Task: estimate the HSE06 on r2SCAN geometries result for an In atom (bonded to 6 O at 2.13 to 2.32 Å) in amorphous InZnO_x (In/Zn = 1/1) (defect-free, melt-quenched sample 6) (remark: such values missed their lab check, which had only other elements; a learned potential made the glass).
Answer: QCC C_Q for In-115 226 MHz

Task: estimate the transition-state theory on r2SCAN+rVV10 result for the reaction In(CH3)2* → InCH3* + CH3* (decomposition of an adsorbed fragment; the group's CH3 moves to a surface Ge atom that is three or more bonds from its site, and its In atom bonds to a surface Ge atom that is two bonds from its site) at the two atoms of one dimer (Ge-In(CH3)2 and Ge-CH3) on otherwise unpassivated Ge(001)-(2×1) (2.56 nm² supercell) (remark: this method missed its lab check on barriers; the reference surface relaxed to a lower form).
Answer: log10 of k in 1/s for the activated step at a temperature of 300 °C 7.2, log10 of k in 1/s for the activated step at a temperature of 400 °C 7.9 and log10 of k in 1/s for the activated step at a temperature of 500 °C 8.5

Q: What does PBEsol on rescaled r2SCAN geometries give for a free-standing 0.59 nm thick (001) film of TaAs [I41md] (4 atomic layers, unlike faces with the top one Ta-terminated, with 8.4 F atoms/nm² adsorbed in an ordered layer on the top face)?
A: The N(E_F) per atom of the conductor is 0.614 states/(eV atom).

Task: estimate the r2SCAN + T-matrix result for Ta on Al's site in zinc-blende AlAs [F-43m] (neutral, 2 unpaired electrons) (remark: not checked against measurements; leaves out scattering by the defect's spin or reorientation).
Answer: frequency of the lowest phonon-scattering resonance, sharp or broad, determined from scattering phase shifts 1.9 THz

Task: estimate the r2SCAN+rVV10 result for the reaction Si-O + HCl → Si-Cl + H-O of one molecule with one Si-O bond in non-crystalline SiO2 of normal mass density from a bond-switching simulation (before the molecule approaches to attack Si with 4 O neighbours, at one 1.64 Å bond chosen for a low-lying transition state, the departing O joined to 2 Si at 113° to the bond) (remark: the glass is a bond-switching model).
Answer: Bader charge on Si at the site of attack 3.25 e and partial charge (Bader) on the leaving O -1.63 e

Task: estimate the RPBE//r2SCAN+rVV10 result for the reaction O-H* + BCl3 → O-BCl2* + HCl (first ligand exchange) on monoclinic HfO2(-111) hydroxylated to 2.3 terminal OH/nm² and 2.3 bridging OH/nm² (cell area 1.31 nm²) (remark: not checked against measurements; includes a rearrangement of the surface; other bonds change too).
Answer: E(pre-reaction complex) − E(surface) − E(gas-phase reactant) -0.84 eV

Task: estimate the HSE06 result for V_O + N near the interface of a-SiO2 on a-InGaZnO4 (in the amorphous InGaZnO4, 3.1 Å away from interface 2) (remark: one site in one model; the defect moves or rebonds away from this site; its depth differs with its charge; this method missed its lab check).
Answer: a_iso (14N, atom with the most spin, q = +4) 46.9 MHz

Task: estimate the HSE06 on r2SCAN geometries result for an O atom (bonded to 3 Ga; 3.51 Å from the defect) at an O vacancy (charge +2; the missing O was bonded to 3 Ga; nearest metals Ga at 2.1 Å, Ga at 2.2 Å, Ga at 3.0 Å, Ga at 3.1 Å and Ga at 3.3 Å) in amorphous Ga2O3 (remark: such values missed their lab check; a learned potential made the glass).
Answer: oxygen-17 quadrupolar coupling C_Q 6.24 MHz

Q: What does r2SCAN give for one extra Nb atom in tetragonal AlTiN2 [I41/amd, tetragonal] (ordered alloy, occupying one Al site after displacing its Al atom)?
A: The Bader charge on Nb is 1.66 e, the Nb magnetic moment is 0 μB, the defect relaxation volume is 25.4 Å3 and the d_min(Nb-N) is 2.12 Å.

Q: What does RPBE//rev-vdW-DF2 give for Al(acac)(CH3)2(ads) → Al(CH3)2(ads) + acac(ads) on Mo(111) (acac: acetylacetonate) (remark: this method puts whole depositions too far uphill)?
A: The reaction energy E_rxn, non-interacting separate adsorbates is -0.09 eV.

Q: What does r2SCAN give for O on N's site with added H near the interface of Si3N4 on the polar faces of GaN (6.0 Å into the GaN from its (000-1) nitrogen-face interface with Si3N4 (interface 2)) (remark: one site in one model; the same calculation in HSE06 missed its lab check)?
A: The (+2/0) charge transition level above the VBM of GaN is 2.00 eV.

Q: What does harmonic transition-state theory on optB88-vdW//rev-vdW-DF2 give for CHC* → CH* + C* on N/Ir(111) (N precoverage = 5.8 nm⁻²) (supercell area of 1.03 nm²) (remark: the same calculation in rev-vdW-DF2 missed its lab check on clean surfaces' barriers; the layer rearranges into a higher form than its reference, and a lower one may exist)?
A: The log10 of the forward rate coefficient in s⁻¹ at 200 °C is -1.4, the log10 of the forward rate coefficient in s⁻¹ at 300 °C is 1.0 and the log10 of the forward rate coefficient in s⁻¹ at 400 °C is 2.8.